DFT results

La5Tl3 (space group C2/c) by DFT (r2SCAN) => density of states within about 0.4 eV of the Fermi level 0.975 states/eV per atom
delafossite silver aluminum oxide (space group R-3m, rhombohedral), selenium on the oxygen site (Se(O)), 1 in 26 by DFT (PBEsol) (remark: doubtful: the cell isn't fully relaxed) => substitution energy 5.14 eV
Nb2VRh (space group P42/mmc) by hybrid DFT (HSE06) => density of states within about 0.4 eV of the Fermi level 0.618 states/eV per atom
(110)-oriented CoPt2Pd surface (space group P4/mmm, tetragonal), 3.8 Å film by DFT (r2SCAN) => density of states within about 0.2 eV of the Fermi level 1.081 states/eV per atom, largest spin moment on one atom 2.357 μB
Mg3ZrIr4 (space group P4/mmm, tetragonal), ruthenium on the iridium site (Ru(Ir)), 1 in 16 by r2SCAN+SOC (remark: doubtful: it includes the strain energy of another functional's geometry) => substitution energy 1.08 eV
(100)-oriented CaPdPtGe2 surface (space group P4/nmm, tetragonal), 8.6 Å film by DFT (r2SCAN) => work function 4.13 eV
(001)-oriented CeAgSi2 surface (space group Cmcm, orthorhombic), 4.1 Å film by hybrid DFT (HSE06) (remark: doubtful: it includes the strain energy of another functional's geometry) => surface energy 1.20 J/m²
(010)-oriented ordered PbS0.5Se0.5 surface (space group Fmmm, orthorhombic), 15.0 Å film by hybrid DFT (HSE06) => ionization potential 4.70 eV
CuAlSeS (space group Cc, monoclinic) by DFT (r2SCAN) => volume 19.9 Å³ per atom
stannite-type CZGS, platinum on the zinc site (Pt(Zn)), 1 in 4 by PET-OMAD-S+D3(BJ) (machine-learned potential) => substitution energy 2.13 eV
ordered Hf0.5Zr1.5S3 (space group C2/m, monoclinic), selenium on the sulfur site (Se(S)) (site 2 of 2), 1 in 18 by hybrid DFT (HSE06) (remark: doubtful: the cells may differ in a second way, such as a distortion that only some of them made, so their differences needn't come from the stated change) => substitution energy 0.21 eV
Sc5As4S (space group I4/m, tetragonal), tin on the arsenic site (Sn(As)), 1 in 16 by hybrid DFT (HSE06) => density of states within about 0.4 eV of the Fermi level 0.160 states/eV per atom
Zr2CoZn (space group P4/mmm, tetragonal) by DFT (r2SCAN) => density of states within about 0.4 eV of the Fermi level 0.633 states/eV per atom, largest spin moment on one atom 1.587 μB
Mo4Rh2AlNi (space group P4/mmm, tetragonal) by PET-OMat-S (machine-learned potential) => energy of mixing from Mo2RhAl and Mo2RhNi in the P4/mmm structure -21.13 meV/atom
Te (space group Pm-3m), (111) surface, 10.9 Å film by r2SCAN+D3(BJ)+SOC (remark: doubtful: the cells may differ in a second way, such as a distortion that only some of them made, so their differences needn't come from the stated change) => surface energy 0.37 J/m²
Fe2Ge (space group I4/mmm), (110) surface, 10.8 Å film by hybrid DFT (HSE06) (remark: doubtful: it includes the strain energy of another functional's geometry) => surface energy 0.87 J/m²
FePtPdNi5 (space group P4/mmm), neutral Pt vacancy, 32-atom cell by DFT (PBEsol) => density of states within about 0.4 eV of the Fermi level 1.153 states/eV per atom, spin polarisation near the Fermi level -47.67 %, net spin moment of the cell 26.39 μB, largest spin moment on one atom 2.922 μB
W4CoCuAl10 (space group Pmmm), Ge substituting for Al (next to 6 Al, 1 Co, 1 Cu and 4 W), 5% Ge by HSEsol => density of states within about 0.4 eV of the Fermi level 0.137 states/eV per atom, spin polarisation near the Fermi level -10.35 %, net spin moment of the cell 3.862 μB, largest spin moment on one atom 1.894 μB
Au2Al, (001) film, about 11 Å thick, with Cu for the outermost Au by DFT (PBEsol) => mean distance to the nearest neighbour 2.558 Å, distance from a replaced site to the nearest atom of the rest of the film 2.494 Å
RuCoAl (space group Cmcm, orthorhombic) by PET-OMat-S (machine-learned potential) => energy of formation -0.20 eV per atom
Ni5AsTeSe (space group Cmcm, orthorhombic) by GAM (remark: doubtful: it includes the strain energy of another functional's geometry) => energy of formation -0.17 eV per atom
TiFe2Al5 (space group I4/mmm, tetragonal), germanium on the aluminum site (Ge(Al)) (13-fold site), 1 in 20 by DFT (PBEsol) (remark: doubtful: it relaxed to a cell whose proportions differ from the given one's by over 8%) => substitution energy 0.01 eV
Co2AlSi2 (space group P-3m1, trigonal), zirconium on the aluminum site (Zr(Al)), 1 in 9 by optB88-vdW (remark: doubtful: it includes the strain energy of another functional's geometry) => substitution energy 0.83 eV
SrNi2Ga2, (001) film, about 9 Å thick (on the ordered crystal's own axes) by SG4 => work function 3.49 eV
(10-10)-oriented RhAuSn2 surface (space group P-3m1, trigonal), 10.8 Å film by DFT (PBEsol) => surface energy 1.00 J/m²
InGaSe2 (space group P3m1), sheet, 3 layers by r2SCAN+D3(BJ) => cleavage energy 0.26 J/m²
Ti2GaN (space group P63/mmc), Mn substituting for Ti, 1 in 16 by DFT (PBEsol) => substitution energy 2.28 eV
Y6In2N (space group Fm-3m, cubic), germanium on the indium site (Ge(In)), 1 in 8 by rMS-RPBEl => density of states within about 0.4 eV of the Fermi level 0.757 states/eV per atom
Sn4P7N (space group R3, rhombohedral) by hybrid DFT (HSE06) (remark: doubtful: it includes the strain energy of another functional's geometry) => energy of mixing from SnN2 and SnP2 in the Pa-3 structure 66.55 meV/atom
PdCu2 (space group I4/mmm, tetragonal) by DFT-LDA => calculated band gap 0.00 eV
Sc3Cd2InO8 (space group Cm, monoclinic), neutral lithium interstitial (Li(i)), 28-atom cell by DFT (PBEsol) => calculated widest gap near the Fermi level 1.733 eV, calculated gap between filled and empty levels 0.000 eV
Mn2IrO4 (space group Cmmm) by hybrid DFT (HSE06) => net moment 1.29 μB per atom